Computed values

At the GAM level, Ta substituting for Zr in Zr2TiIn [P4/mmm] (1 in 16) shows a density of states within about 0.4 eV of the Fermi level of 1.182 states/eV per atom.

According to SCAN+rVV10, monoclinic ordered Zr0.5Ti0.5SnTe4 [C2/m] has a density of states within about 0.4 eV of the Fermi level of 0.464 states/eV per atom.

At the DFT-r2SCAN level, a Pd dopant on a Rh site in Heusler Rh2NiSn (on 1 of 16 sublattice sites) (remark: doubtful: the cells may be in different spin or electronic states, so their differences needn't come from the stated change) shows a density of states within about 0.4 eV of the Fermi level of 0.748 states/eV per atom, a net spin moment of the cell of 9.458 μB and a largest spin moment on one atom of 0.960 μB.

According to DFT-PBEsol, tetragonal Ca3 Pd4 Y1 [P4/mmm] has a density of states within about 0.4 eV of the Fermi level of 0.411 states/eV per atom.

At the DFT-r2SCAN level, La4IrZn3 [Fmmm] shows a density of states within about 0.4 eV of the Fermi level of 0.699 states/eV per atom.

According to DFT-HSE06, an Au dopant on a Pd site in hexagonal Ba4 Cu1 Pd1 Zn2 [P-6m2] (on 1 of 4 sublattice sites) has a density of states within about 0.4 eV of the Fermi level of 0.723 states/eV per atom.

At the DFT (LDA) level, hexagonal Ca6 Fe1 N5 [P63/mcm] shows a density of states within about 0.4 eV of the Fermi level of 0.247 states/eV per atom, a spin polarisation near the Fermi level of 60.46 % and a largest spin moment on one atom of 2.217 μB.

At the DFT-r2SCAN level, Li substituting for Pd (next to 3 La and 6 Zn) in La3Pd4Zn4 [C2/m] (1 in 12) shows a density of states within about 0.4 eV of the Fermi level of 0.541 states/eV per atom.